{"formula": "VRu₃", "case": "(111) slab, thickness ≈ 9 Å", "xc": "PBEsol+DMFT", "largest lasting magnetic moment of any d shell in the paramagnetic regime [μB]": 0.178, "max. d-shell μ_inst [μB]": 1.883, "QP mass enhancement": 1.215}
{"formula": "ordered W₀.₅Mo₀.₅Te₂", "sg": "Cmm2, #35", "case": "ultrathin sheet, 1-layer-thick film", "xc": "r2SCAN", "electron affinity (EA) [eV]": 3.8}
{"formula": "TaWS2Se2", "sg": "P3m1", "case": "In substituting for W, 1 in 4", "xc": "vdW-DF-cx", "remark": "doubtful: it includes the strain energy of another functional's geometry", "substitution energy E_sub [eV]": 3.9}
{"formula": "BaCu₂GaSe₄", "sg": "I4̄2m, #121", "case": "neutral Ga on the Se site (GaSe), 32 atoms per supercell, pure elements as reference", "xc": "HSE06", "remark": "doubtful: it includes the strain energy of another functional's geometry", "ΔE_f [eV]": 1.1}
{"formula": "K₂TiWN₄", "sg": "I4̄, #82", "case": "neutral K vacancy defect (VK) (site 1 of 2), cell size N_atoms = 40", "xc": "PBEsol", "remark": "doubtful: the moment doesn't fit the electron count, so bands are partly filled on this k-mesh", "total spin magnetic moment of the cell [μB]": 0.544, "highest spin moment of any atom [μB]": 0.030}
{"formula": "Eu₃B₂O₆", "sg": "R3̄c, #167", "xc": "r2SCANh", "calculated max. energy gap near E_F [eV]": 1.696, "calculated E_gap (HOMO-LUMO) [eV]": 1.696, "highest spin moment of any atom [μB]": 6.822}
{"formula": "Ba₂LaTaO₆", "sg": "R3̄, #148", "case": "neutral native O interstitial (Oᵢ), 30 atoms per supercell, pure elements as reference", "xc": "SCAN", "remark": "doubtful: it includes the strain energy of another functional's geometry", "ΔE_f [eV]": 0.6}
{"formula": "W3MoSe2Te6", "sg": "P-6m2", "case": "neutral Te vacancy (site 1 of 3), 36-atom cell, from the pure elements", "xc": "r2SCAN", "remark": "doubtful: it includes the strain energy of another functional's geometry", "ΔE_f [eV]": 2.4}